First-principles data

HSE06 gives Rb$_{2}$O [R-3m] a calculated band-gap energy of 1.2 eV. HSE12s predicts that the (010) surface of La6SbBi5 [C2/m] (20.8 Å film) has a calculated band-gap energy of 0.0 eV. DD-PBE0 gives MgZnHfO4 [Cm] a calculated band-gap energy of 5.7 eV. HSE06 predicts that the (110) Cs2ThH2S4 surface [P-1] (6.5 Å film) has a calculated band-gap energy of 3.5 eV. HSE06 predicts that Mg$_{2}$RuH$_{6}$ [Fm-3m] has a calculated band-gap energy of 4.5 eV. HSE06 predicts that the (110) MoCoGe$_{4}$ surface [Pmc2$_{1}$] (9.5 Å thick) has a calculated band-gap energy of 0.0 eV. GGA-PBEsol predicts that Li$_{4}$Ge$_{2}$S$_{3}$O$_{3}$ [P1] (remark: doubtful: the gap is so narrow that the bands may be crossed or inverted) has a calculated band-gap energy of 0.1 eV. HSE06 gives the (10-10) Pd$_{6}$Sn$_{2}$Si surface [P-62m] (6.0 Å thick) a calculated band-gap energy of 0.0 eV. GGA-PBEsol predicts that the (100) surface of Si2CGe [Fmm2] (5.2 Å film) (remark: doubtful: the gap is so narrow that the bands may be crossed or inverted) has a calculated band-gap energy of 0.1 eV. HSE06 gives the (100) surface of BaAg2GeS4 [I222] (10.0 Å film) (remark: doubtful: a label or description may not fit the structure that was computed) a calculated band-gap energy of 2.2 eV. Experimentally, bulk BaAg2GeS4 (tetragonal, I-42m) has a band gap of 2.02 eV. r²SCAN predicts that the (100) surface of Na5HCl4 [I4/mmm] (3.9 Å film) has a calculated band-gap energy of 4.2 eV. HSE06+D3(BJ) predicts that Hf$_{2}$ZrTi$_{2}$S$_{10}$ [C2/m] has a calculated band-gap energy of 1.2 eV.